- tetragonal YOF: r2SCAN net magnetic moment μ 0.0 μB/atom
- Fe$_{5}$Co$_{4}$Ge (space group C2/m): r2SCAN net magnetic moment μ 2.1 μB/atom
- LaAgOS (space group P4/nmm): phonons at Γ and the response to a field (r2SCAN) AMSET input static dielectric constant ε$_{0}$ 26.4, effective PO phonon energy ħω_PO 37 meV
- B2 PdBe: r2SCAN phonon-limited resistivity at 300 K along the most conductive direction (r2SCAN, with any spin-orbit correction) 10.09 uOhm cm
- zinc-blende BeS (space group F$\bar{4}$3m): an optimally tuned hybrid calculated bandgap 4.9 eV [experimental value: band gap = 5.5 eV]
- Zr$_{4}$Ag$_{2}$O (space group Fd$\bar{3}$m): r2SCAN largest local moment 0.19 μB, net magnetization 0.15 T, magnitude of the spin polarization at the Fermi level 31 %, magnetic energy difference ΔE = E$_{other}$ − E$_{FM}$ (lowest-energy other order) 5 meV per magnetic atom
- CaFe2O4-type CaGa$_{2}$O$_{4}$: DD-r2SCANH with spin-orbit coupling calculated bandgap 6.3 eV
- sulvanite-type Cu$_{3}$NbSe$_{4}$: AMSET without the carriers' screening of phonons (r2SCAN's bands fitted to HSE06's, with spin-orbit coupling) AMSET-calculated hole mobility μ$_{h}$ at 600 K 125 cm2/V·s, maximum p-type power factor at 600 K from AMSET 31.8 μW/(cm K²), Seebeck coefficient calculated with AMSET at 600 K and a hole concentration of 10¹⁹ cm⁻³ 438 μV K⁻¹, maximum p-type thermoelectric figure of merit at 600 K (assumed κ$_{L}$) 1.15, μ$_{h}$ (AMSET, 600 K, second-best axis) 125 cm2/V·s, intrinsic hole–polar-phonon scattering rate at 600 K 16.0 per ps
- RuAs$_{2}$O$_{6}$ (space group P4$_{2}$/mnm): r2SCAN ρ 6.21 g/cc, signed distance to the hull of all other phases (positive above) 156 meV per atom, atomisation energy per atom 4.30 eV atom⁻¹, total DOS at the Fermi energy 0.25 per eV per atom
- SrZnGa (space group P6$_{3}$/mmc), (0001) surface: r2SCAN surface energy γ 0.8 J m⁻²
- PdTeI (space group P4$_{2}$/mmc): Meep, on r2SCAN+rVV10 248 nm extinction ratio as a wire-grid polarizer 9.6 dB, wire-grid transmission for the passed polarisation at 248 nm 50 %
- Th5AsS4 (space group Immm): r2SCAN net transport spin polarization along the majority-spin direction 0.00 %, lowest Drude plasma frequency in any crystal direction 4.92 eV, free-carrier plasma frequency along the direction where it is highest 5.13 eV, ρλ 12.8 10⁻¹⁶ Ω m², ρ × λ (best axis) 12.5 10⁻¹⁶ Ω m², highest ρλ among the transport axes 13.4 10⁻¹⁶ Ω m²
- Sc$_{4}$Ag$_{3}$Ga (space group P4/mmm), gap: HSE06, wavelength: 248, period: 100, width: 30, height: 150: PBEsol, with independent particles thin-film refractive index (n) at λ = 248 nm 2.25, imaginary part of the film's refractive index at 248 nm 1.86
- BiGaTeO$_{6}$ (space group P$\bar{3}$1c): r2SCAN E$_{form}$ -1.5 eV atom⁻¹
- Heusler YCu$_{2}$In (space group Fm$\bar{3}$m): r2SCAN, from the optical spectrum Drude plasma frequency 5.00 eV
- In$_{3}$PTe$_{3}$ (space group Cc): r2SCAN shear modulus G 19 GPa, Young's modulus 48 GPa
- TeO$_{3}$ (space group R$\bar{3}$c): r2SCAN clamped-ion permittivity ε$_{∞}$ computed with the r2SCAN functional 4.54
- GaAlSb2 (space group R3m): HSE06+D3 volume per atom 28 Å³/atom
- ZnHfO3 (space group R-3c): PBE0 E$_{form}$ -2.7 eV atom⁻¹
- YRhGa$_{3}$Ge (space group I4mm), (001) surface: r2SCAN surface energy γ 0.9 J m⁻²
- Heusler PrCu₂In: r2SCAN E$_{p}$,mid/E$_{p}$,max of the three principal plasma energies 1, solar absorptivity of a planar surface 46 %, luminous transmittance in daylight (10 nm film) 23 %, plasmonic quality factor −ε$_{1}$/ε$_{2}$ at 350 nm 0.00, reflectivity R(λ = 350 nm) 49 %, polarised reflectance contrast ΔR at 350 nm 0 points
- CuBe$_{2}$GaS$_{4}$ (space group I$\bar{4}$), (101) surface: r2SCAN surface energy γ 0.9 J m⁻²
- Mg$_{2}$VRh$_{5}$B$_{2}$ (space group P4/mbm): r2SCAN, at 300 K with vibrations r2SCAN volume at 300 K including vibrational effects 12.83 Å³/atom
- SrNiIn$_{4}$ (space group Cmcm): r2SCAN, for the best-conducting or the mean polarisation first plasmon energy E$_{p}$ (best-conducting or mean polarisation) 11.58 eV